Within r²SCAN+rVV10 with dielectric-dependent hybrid r²SCAN band edges, F$\bar{4}$3m GaP (110) grown on P$\bar{4}$m2 AlInP$_{2}$ (100) [zincblende (110)] (remark: not checked against measurements) is found to have a valence band offset ΔE$_{v}$ (positive if lower in AlInP$_{2}$) of 0.16 eV and a conduction band offset ΔE$_{c}$ (positive if lower in AlInP$_{2}$) of 0.09 eV.

Within r²SCAN+rVV10, P-4m2 AlInAs2(100) [zincblende (110)] on F-43m CuI(110) (remark: not checked against measurements) is found to have a valence band offset ΔE$_{v}$ (positive if lower in CuI) of -0.35 eV and a conduction band offset ΔE$_{c}$ (positive if lower in CuI) of -0.76 eV.

R$\bar{3}$c Al$_{2}$O$_{3}$ (01$\bar{1}$2) grown on P4$_{2}$/mnm MgSb$_{2}$O$_{6}$ (101) was studied in r²SCAN+rVV10 with HSE06 band edges, where its valence band offset ΔE$_{v}$ (positive if lower in MgSb$_{2}$O$_{6}$) equals -0.32 eV and its conduction band offset ΔE$_{c}$ (positive if lower in MgSb$_{2}$O$_{6}$) equals 4.60 eV.

Within r²SCAN+rVV10 with HSE06 band edges, Pnnm RuP2(010) on Cmcm Ta3N5(001) is found to have a valence band offset ΔE$_{v}$ (positive if lower in Ta$_{3}$N$_{5}$) of 0.95 eV and a conduction band offset ΔE$_{c}$ (positive if lower in Ta$_{3}$N$_{5}$) of -0.24 eV.